1. trigonal AlMoFe [P-3m1]: WC (remark: not the ground state) calculated band gap 0.0 eV
2. RhCuAg4 [Pmmm]: SevenNet-0 (machine-learned potential) formation energy 0.2 eV/atom